Simulation summary

We ran DD-PBE0 on HSE06 geometries on Al on Ge's site next to N on O's site in α-quartz GeO2 (space group P3121) (charge +1, spin 1/2, about C1 symmetry, nucleus: Ge with 4 O at 1.71 to 1.77 Å, 4.21 Å from the atom with the most spin) (remark: the sign means little, as η is near 1) and found that its CQ(⁷³Ge) is -23.6 MHz.